Ti (titanium) in P6_3/mmc, chromium impurity atoms dissolved / PBEsol on r²SCAN geometries (remark: the same calculation in r2SCAN missed its lab check; this route is in doubt) / equilibrium activation energy for diffusion by the interstitial mechanism, relative to its most stable site: 1.12 eV
HfC (hafnium carbide) in Fm-3m, ruthenium impurity atoms dissolved, chemical-potential range limited by precipitation of the pure elements or by vacancies forming spontaneously, without other compounds as competing phases / optB86b-vdW on r²SCAN geometries (remark: not checked against measurements) / equilibrium E_a for interstitial diffusion from the ground-state site, Hf-rich: 6.02 eV / equilibrium E_a for interstitial diffusion from the ground-state site, C-rich: 7.43 eV
TaN in P-62m, dissolved Re, rich limits set by the pure elements or spontaneous vacancies, ignoring other compounds / optB86b-vdW on r²SCAN geometries (remark: not checked against measurements; may not be converged with the cell's size; this route is in doubt) / equilibrium E_a for interstitial diffusion from the ground-state site, Ta-rich: 8.24 eV / equilibrium E_a for interstitial diffusion from the ground-state site, N-rich: 10.92 eV